Q: What does HSE06 hybrid DFT give for defect complex of an oxygen vacancy and an added fluorine atom near the a-ZrO2/a-Al2O3 heterointerface (at a depth of 0.1 Å in amorphous Al2O3 from interface 1) (remark: one site in one model)?
A: The net spin moment (charge state -1) is 0.00 μB, the length of the F atom's shortest bond, to Al (charge state -1) is 1.797 Å and the intrinsic atomic orbital (IAO) charge of the F atom (charge state -1) is -0.52 e.

Q: What does HSE06 hybrid DFT give for an N vacancy with added 2 H near the interface of Al2O3 on Al0.25Ga0.75N(0001) (1.5 Å into the Al0.25Ga0.75N from interface 1, the Ga face, (0001), of Al0.25Ga0.75N against Al2O3) (remark: one site in one model; its depth differs with its charge)?
A: The net spin moment (charge state +2) is 1 μB and the largest Hirshfeld spin of one atom, on Ga (charge state +2) is 0.24 μB.

Q: What does HSE06 hybrid DFT give for O interstitial near the amorphous HfO2/amorphous In2O3 interface (6.8 Å deep in the a-In2O3 layer measured from interface 1, with bonds to 1 In and 2 O when charged +2, and to 4 In when charged -2) (remark: one site in one model; its depth differs with its charge)?
A: The net spin moment (charge state -2) is 0.00 μB, the length of the O atom's shortest bond, to In (charge state -2) is 2.031 Å and the intrinsic atomic orbital (IAO) charge of the O atom (charge state -2) is -0.83 e.

Task: estimate the HSE06 hybrid DFT result for an O vacancy near the interface of Hf0.5Zr0.5O2/SiO2 on Si(001) (3.6 Å into the amorphous Hf0.5Zr0.5O2 from interface 2, the first interface of SiO2 with Hf0.5Zr0.5O2, at a site bonded to 1 Hf + 3 Zr) (remark: one site in one model).
Answer: net spin moment (charge state +1) 1 μB, shortest distance across the vacancy, Zr-Hf (charge state +1) 3.17 Å and largest Hirshfeld spin of one atom, on Zr (charge state +1) 0.35 μB

Q: What does HSE06 hybrid DFT give for a vacant Si site near the interface of SiO2 on 4H-SiC(1-100) (site bonded to 3 C + 1 O, 4H-SiC region, 1.0 Å from interface 1) (remark: one site in one model; its rebonding leaves an atom further out short of a bond)?
A: The net spin moment (charge state -3) is 1 μB, the shortest distance across the vacancy, C-C (charge state -3) is 3.27 Å and the largest Hirshfeld spin of one atom, on C (charge state -3) is 0.33 μB.

Q: What does HSE06 hybrid DFT give for oxygen vacancy with 2 incorporated hydrogen atoms near the interface of monoclinic HfO2(001) on amorphous SiO2 (at a depth of 5.9 Å in monoclinic HfO2 from interface 1) (remark: one site in one model; its depth differs with its charge)?
A: The net spin moment (charge state +1) is 1 μB and the largest Hirshfeld spin of one atom, on Hf (charge state +1) is 0.39 μB.

Task: estimate the HSE06 hybrid DFT result for defect complex of an oxygen vacancy and an added nitrogen atom near the a-SiO2/a-InGaZnO4 heterointerface (at a depth of 2.2 Å in amorphous InGaZnO4 from interface 2) (remark: one site in one model; the passivant doesn't stay bonded at the defect).
Answer: net spin moment (charge state +5) 0.00 μB, length of the N atom's shortest bond, to O (charge state +5) 1.224 Å and intrinsic atomic orbital (IAO) charge of the N atom (charge state +5) 0.35 e

Task: estimate the HSE06 hybrid DFT result for an N vacancy plus H close to the interface between SiO2 and a polar face of GaN (at a depth of 5.9 Å in GaN, measured from interface 2 between its N face (000-1) and SiO2) (remark: one site in one model).
Answer: net spin moment (charge state +1) 1 μB, length of the H atom's shortest bond, to Ga (charge state +1) 1.744 Å, intrinsic atomic orbital (IAO) charge of the H atom (charge state +1) -0.14 e and largest Hirshfeld spin of one atom, on Ga (charge state +1) 0.24 μB

Task: estimate the HSE06 hybrid DFT result for an O vacancy near the interface of SiO2 on Si3N4 (model 2) (site in the amorphous SiO2 film, 1.3 Å off interface 1, CN = 2 (Si)) (remark: one site in one model).
Answer: net spin moment (charge state -1) 1 μB, shortest distance across the vacancy, Si-Si (charge state -1) 2.54 Å and largest Hirshfeld spin of one atom, on Si (charge state -1) 0.59 μB

Q: What does HSE06 hybrid DFT give for a Si dangling bond (backed by three Si, a centre of the Pb family) with N in place of the Si near the interface of Si2N2O/Si(001) (located in Si, interface 1 at a distance of 0.9 Å) (remark: one site in one model)?
A: The net spin moment (charge state +1) is 1 μB, the length of the N atom's shortest bond, to Si (charge state +1) is 1.656 Å, the intrinsic atomic orbital (IAO) charge of the N atom (charge state +1) is -1.03 e and the largest Hirshfeld spin of one atom, on Si (charge state +1) is 0.25 μB.

Q: What does HSE06 hybrid DFT give for near-interface P_Si–H complex in SiO2/Si(001) model 3 (located in Si, interface 1 at a distance of 0.3 Å) (remark: one site in one model; the passivant doesn't stay bonded at the defect)?
A: The net spin moment (charge state 0) is 0.00 μB.

Task: estimate the HSE06 hybrid DFT result for interstitial H near the interface of HfO2/SiO2 on Si0.75Ge0.25(001) strained to Si (1.3 Å into the amorphous SiO2 from interface 1, the upper (001) face of Si0.75Ge0.25 against SiO2, bonded to 1 Si at charge +1, bonded to 1 Si at charge -1) (remark: one site in one model; its rebonding leaves an atom further out short of a bond).
Answer: net spin moment (charge state +1) 0.00 μB, length of the H atom's shortest bond, to Si (charge state +1) 1.474 Å and intrinsic atomic orbital (IAO) charge of the H atom (charge state +1) -0.14 e

Task: estimate the HSE06 hybrid DFT result for an O vacancy with added 2 H near the interface of Al-doped HfO2/SiO2 on Si(001) (0.5 Å into the amorphous SiO2 from interface 2, the first interface of SiO2 with HfO2) (remark: one site in one model).
Answer: net spin moment (charge state 0) 0.00 μB

Task: estimate the HSE06 hybrid DFT result for P on Ge's site with added H near the interface of GeO2 on Ge(001) (3.6 Å into the Ge from interface 1) (remark: one site in one model; the passivant doesn't stay bonded at the defect).
Answer: net spin moment (charge state -1) 1 μB and largest Hirshfeld spin of one atom, on Ge (charge state -1) 0.20 μB

Q: What does HSE06 hybrid DFT give for Al-on-In substitutional defect near the amorphous Al2O3/amorphous In3GaZn2O8 heterointerface (site in the amorphous In3GaZn2O8 film, 2.3 Å off interface 1, CN = 5 (O)) (remark: one site in one model)?
A: The net spin moment (charge state 0) is 0.00 μB, the length of the Al atom's shortest bond, to O (charge state 0) is 1.798 Å and the intrinsic atomic orbital (IAO) charge of the Al atom (charge state 0) is 1.19 e.